DFT results

crystal, space group, system, functional, remark, result, lab value
YSc₂N₃(100) surface, Pmmn, slab thickness = 4.9 Å, HSE06 hybrid DFT, -, theoretical band gap 0.17 eV, -
Mn₅Te₆, R-3, -, r2SCAN meta-GGA, doubtful: it relaxed to a cell whose proportions differ from the given one's by over 8%, longitudinal speed of sound in a polycrystal 3.472 km/s; transverse speed of sound in a polycrystal 1.671 km/s; elastic Debye temperature 188.3 K, -
TiCu6GeSe8, I-4m2, "neutral Cu-on-Se antisite (next to 3 Cu and 1 Ge), 32-atom cell", r2SCAN meta-GGA, -, density of states within about 0.4 eV of the Fermi level 0.496 states/eV per atom, -
Zn₂Ge₂Sb₃P, C2, -, PET-OMat-S (machine-learned potential), -, shear modulus (Hill average) 28.28 GPa; Young's modulus (Hill average) 71.40 GPa; highest zone-centre vibration of the computed cell 321.5 cm⁻¹; energy of mixing from ZnGeP2 and ZnGeSb2 in the I-42d structure 21.91 meV/atom; Poisson's ratio (Hill average) 0.262; longitudinal speed of sound in a polycrystal 4.125 km/s, -
Pb₅Sn₂S₅Se₂, Cm, -, HISS+SOC, -, theoretical widest gap near the Fermi level 0.220 eV; theoretical gap between filled and empty levels 0.220 eV, -
Mn₃Fe₃Co, R3m, -, MEAM (force field), not the ground state, lowest optical phonon at the zone centre (negative if imaginary) 42.15 cm⁻¹, -
NaIn2GaF6, Fm-3m, "Pb substituting for Ga, 1 in 4", r2SCAN meta-GGA, -, net spin moment of the cell 1 μB; largest spin moment on one atom 0.089 μB, -
zinc blende GaAs, F-43m, "Na(Ga), 1 out of 16", HSE06 hybrid DFT, -, theoretical widest gap near the Fermi level 1.000 eV; theoretical gap between filled and empty levels 0.000 eV, "undoped GaAs (zincblende, F-43m): band gap 1.43 eV"
TiHg₂Cd, P4/mmm, "neutral V(Cd), pure-element reservoirs, 32-atom supercell", SevenNet-0 (machine-learned potential), -, formation energy 0.17 eV, -
Ga4P3As, Pm, "Al substituting for Ga (site 1 of 4), 1 in 16", HSE06 hybrid DFT, doubtful: it includes the strain energy of another functional's geometry, substitution energy -0.16 eV, -
RbKMgH₄(100) surface, I4mm, slab thickness = 4.1 Å, sX-LDA, doubtful: it includes the strain energy of another functional's geometry, surface energy 0.38 J/m², -
GaSiO₃, P-31m, -, mBJ, -, hole mass (harmonic mean over directions) 1.369 m_e, -